With r2SCAN (on a learned potential's structures, which DFT didn't relax again where its forces were small, with any size correction from that potential's own relaxations), we obtain for Ca2V3O8 (C2/m, no. 12) a migration energy for vacancy-mediated O diffusion along the most favorable pathway of 0.36 eV. With r2SCANh, we obtain for ZnGeO3 ilmenite a formation enthalpy of -1.8 eV per atom. With G0W0@r2SCAN (with r2SCAN's spin-orbit coupling added), we obtain for YBi2TaO7 (Imma, no. 74) a calculated G0W0+SOC direct band gap of 3.12 eV and a smallest vertical gap minus band gap by single-shot GW including spin-orbit effects of 0.15 eV. With r2SCAN, we obtain for a neutral vacancy on the N sublattice in Ti2ON2 (P1, no. 1) a total magnetic moment change ΔM upon vacancy formation of 0.00 μ_B.